{"compound": "Sb2Te3", "space_group": "R-3m", "system": "sheet, 1 layer", "method": "optB88-vdW", "electron band mass [m₀]": 0.10}
{"compound": "Y3TlZnAs3P", "space_group": "R3m", "method": "rev-vdW-DF2", "electron band mass [m₀]": 0.70}
{"compound": "2H-tungsten ditelluride", "system": "ultrathin sheet, layer count 3", "method": "rVV10", "remark": "doubtful", "electron band mass [m₀]": 0.32}
{"compound": "rhombohedral ScInO₃", "space_group": "R3̄", "method": "RPBE", "electron band mass [m₀]": 0.48}
{"compound": "trigonal Cd₆Mg₅HgS₆Te₆", "space_group": "P31m", "method": "PBEsol+D3(BJ)", "electron band mass [m₀]": 0.12}
{"compound": "triclinic In₃Al₂As₄P", "space_group": "P1", "method": "r2SCAN+D3(BJ)", "electron band mass [m₀]": 0.08}
{"compound": "Pt₃Se₂S₄", "system": "ultrathin sheet", "method": "GFN1-xTB (tight binding)", "remark": "doubtful", "electron band mass [m₀]": 0.63}
{"compound": "monoclinic W₂Mo₂Te₃SSe₄", "space_group": "Pm", "method": "revTPSS", "electron band mass [m₀]": 0.57}
{"compound": "CdI2-type magnesium iodide", "method": "LDA", "electron band mass [m₀]": 0.23}
{"compound": "monoclinic InAl₃O₆", "space_group": "Cm", "method": "PBE", "electron band mass [m₀]": 0.36}
{"compound": "Pb6S3Se2Te", "space_group": "C2/m", "method": "PBE", "remark": "doubtful", "electron band mass [m₀]": 0.12}
{"compound": "orthorhombic Li₂Sr₂CTe", "space_group": "Pmn2₁", "method": "PBEsol", "electron band mass [m₀]": 0.20}
{"compound": "cubic Al₄AsP₃", "space_group": "P4̄3m", "method": "PBEsol", "electron band mass [m₀]": 0.29}
{"compound": "InAlO3", "space_group": "R3m", "method": "PBE", "electron band mass [m₀]": 0.26}
{"compound": "orthorhombic CdHgZnS₃", "space_group": "Imm2", "method": "PBE+D3(BJ)", "electron band mass [m₀]": 0.10}
{"compound": "CsKGe2I6", "space_group": "R3m", "method": "LDA+SOC", "electron band mass [m₀]": 0.25}